formula; case; functional; remark; result
freestanding (001)-oriented monoclinic Hf₀.₅Zr₀.₅O₂ (P21/c) thin film with a thickness of 6 cation layers; Hf/Zr in alternate layers, double-sided adsorption, 4 H₂O per side, cell area 27 Å²; HSE06 on r2SCAN+rVV10 geometries; "not checked against measurements; some molecules are loosely bound and turn easily; sensitive to the arrangement of H; the k-mesh can miss a band edge"; "ionisation energy (face with the higher vacuum level) 7.58 eV; ionisation energy (face with the lower vacuum level) 6.12 eV; electron affinity (face with the higher vacuum level) 2.28 eV; electron affinity (face with the lower vacuum level) 0.83 eV; calculated band gap (counting any surface states) 5.29 eV"
free-standing (100) film of 6 cation layers cut from body-centred tetragonal (P42/mnm) AlN; indexed with a = 5.3 Å, b = 5.3 Å, c = 3.1 Å, no adsorbates; r2SCAN+rVV10; "not checked against measurements; the k-mesh can miss a band edge"; "ionisation energy (mean of both faces) 5.86 eV; electron affinity (mean of both faces) 2.12 eV; calculated band gap (counting any surface states) 3.74 eV"
freestanding (001)-oriented film of TiO₂ in the α-PbO₂ structure (Pbcn, 5 cation layers thick); indexed with a = 4.5 Å, b = 5.5 Å, c = 4.9 Å, no adsorbates; HSE06 on r2SCAN+rVV10 geometries; "this method missed its lab check; the k-mesh can miss a band edge"; ionisation energy (from the bulk band edge, mean of both faces) 8.03 eV
free-standing α-Al₂O₃ in the corundum structure (R3̄c, (0001) slab, thickness = 4 cation layers); indexed with a = 4.8 Å, b = 4.8 Å, c = 13.0 Å, no adsorbates; HSE06 on r2SCAN+rVV10 geometries; "this method missed its lab check; the k-mesh can miss a band edge"; ionisation energy (from the bulk band edge, mean of both faces) 7.34 eV
freestanding (100)-oriented ZrO₂ thin film 6 cation layers thick, cut from the ferroelectric orthorhombic Pca2_1 phase; bulk P along [001], HCl surface density of 1 per 26 Å² on each of the two faces; r2SCAN+rVV10; "the same calculation in HSE06 missed its lab check; sensitive to the arrangement of H; the k-mesh can miss a band edge"; ionisation energy (from the bulk band edge, mean of both faces) 8.44 eV
a free-standing (110) film of 16 cation layers cut from rock salt (Fm-3m) GaN; bare; r2SCAN+rVV10; "the same calculation in HSE06 missed its lab check; the k-mesh can miss a band edge"; ionisation energy (from the bulk band edge, mean of both faces) 5.67 eV
freestanding (011)-oriented HfO₂ thin film 3 cation layers thick, cut from the ferroelectric orthorhombic Pca2_1 phase; polar axis along c, clean surfaces, labeled by the as-cut polarization; r2SCAN+rVV10; "not checked against measurements; the film left that phase as it relaxed, and what it became depends on the search; the k-mesh can miss a band edge"; "ionisation energy (polarization's positive face) 6.21 eV; ionisation energy (polarization's negative face) 7.68 eV; electron affinity (polarization's positive face) 1.82 eV; electron affinity (polarization's negative face) 3.29 eV; calculated band gap (counting any surface states) 4.39 eV"
freestanding (100)-oriented film of SnO₂ in the α-PbO₂ structure (Pbcn, 10 cation layers thick); indexed with a = 4.7 Å, b = 5.7 Å, c = 5.2 Å, no adsorbates; one-shot HSE06 on r2SCAN+rVV10 orbitals and geometries; "this method missed its lab check; the k-mesh can miss a band edge"; ionisation energy (from the bulk band edge, mean of both faces) 9.74 eV
a free-standing (101) film of 6 cation layers cut from tetragonal (P42/nmc) Hf0.5Zr0.5O2; indexed on a 3.6 × 3.6 × 5.2 Å cell, Hf and Zr in alternate planes, bare, doped with 2 Gd for Hf and 1 O vacancy per 45 Å² cell, dopants in the middle layers; r2SCAN+rVV10; "not checked against measurements; the doped film is only metastable; the k-mesh can miss a band edge; 4f levels left out"; "ionisation energy (face with the higher vacuum level) 7.15 eV; ionisation energy (face with the lower vacuum level) 6.66 eV; electron affinity (face with the higher vacuum level) 3.07 eV; electron affinity (face with the lower vacuum level) 2.57 eV; calculated band gap (counting any surface states) 4.08 eV"